DFT results

rhombohedral Xe [R-3m], at 4 GPa by r2SCAN+D3(BJ) => enthalpy referenced to the face-centred cubic phase -0.11 meV/atom